DFT results

Within r²SCAN, V3Ni [Pm-3n] is found to have a bulk modulus K of 215 GPa.
Within PET-OMat-S+D3(BJ) (machine-learned potential), ordered LiBr0.5I0.5 [Cm] is found to have a bulk modulus K of 20 GPa.
PtNi8 [I4/mmm] was studied in GGA-PBEsol, where its bulk modulus K equals 234 GPa.
Within PET-OMat-S (machine-learned potential), Y6In5Ga [Cmmm] is found to have a bulk modulus K of 59 GPa.
TaWMo2 [Immm] was studied in GGA-PBEsol, where its bulk modulus K equals 273 GPa.
Within LDA, Pb3Co11Si2 [P4/mmm] is found to have a bulk modulus K of 194 GPa.
Within rVV10, AtBr3 [Cmc21] is found to have a bulk modulus K of 18 GPa.
Ba2AgCu [P21/m] was studied in GGA-PBEsol, where its bulk modulus K equals 22 GPa.
Within r²SCAN, InAlSc2N4 [Pm] is found to have a bulk modulus K of 155 GPa.
Within GGA-PBEsol, GaIrFeTi [F-43m] is found to have a bulk modulus K of 237 GPa.
SrPdCuAsSb [P4/nmm] was studied in PET-OMat-S (machine-learned potential), where its bulk modulus K equals 74 GPa.
In6As5Sb [P-4m2] was studied in LDA, where its bulk modulus K equals 57 GPa.
PdRuYLa [F-43m] was studied in GGA-PBEsol, where its bulk modulus K equals 102 GPa.
Within PET-MAD-S 1.6 (machine-learned potential), Al4SrBaGe4 [Cmmm] (remark: doubtful: it relaxed to a cell whose proportions differ from the given one's by over 8%) is found to have a bulk modulus K of 48 GPa.
Within GGA-PBEsol, HfTiV2O8 [Cmmm] is found to have a bulk modulus K of 232 GPa.
Within PET-OMat-S (machine-learned potential), GaZn2Y [P63/mmc] is found to have a bulk modulus K of 67 GPa.
In2Ag4Ba3 [C2/m] was studied in PET-MAD-S 1.6 (machine-learned potential), where its bulk modulus K equals 35 GPa.
Ti2Hf2N3 [C2/m] was studied in SevenNet-0 (machine-learned potential), where its bulk modulus K equals 226 GPa.
Within PET-OMat-S (machine-learned potential), Ga2Sr2BaSi2 [Immm] is found to have a bulk modulus K of 39 GPa.
Within GGA-PBEsol, Y8Ti [I4/mmm] is found to have a bulk modulus K of 45 GPa.
Within HSE, Li3Ta2NbCo3Al3 [Imm2] is found to have a bulk modulus K of 168 GPa.
Within PET-OMat-S+D3(BJ) (machine-learned potential), ZrHfSSe3 [Cm] is found to have a bulk modulus K of 38 GPa.
Al3Ag4 [R3] was studied in PET-MAD-S 1.6 (machine-learned potential), where its bulk modulus K equals 89 GPa.
Within MEAM (force field), NiCo2Fe [P4mm] is found to have a bulk modulus K of 194 GPa.
Within HSE, NbRb3SeSTe2 [Cm] is found to have a bulk modulus K of 12 GPa.
Within HSE, CsRbPdSe2 [C2/m] is found to have a bulk modulus K of 27 GPa.
Zn2CdMgTe4 [R3m] was studied in GGA-PBEsol, where its bulk modulus K equals 43 GPa.
Within GGA-PBEsol, Hf4ScN4 [I4/m] is found to have a bulk modulus K of 223 GPa.
Within PET-MAD-S 1.6 (machine-learned potential), YSc2In2N5 [R3m] is found to have a bulk modulus K of 180 GPa.
In2Ca4O [I41/amd] was studied in SevenNet-0 (machine-learned potential) (remark: doubtful: it relaxed to a cell whose proportions differ from the given one's by over 8%), where its bulk modulus K equals 42 GPa.
ScZrGa4 [Imm2] was studied in GGA-PBEsol, where its bulk modulus K equals 106 GPa.
Within PET-OMat-S (machine-learned potential), La2Rh2Ga [Cmce] is found to have a bulk modulus K of 81 GPa.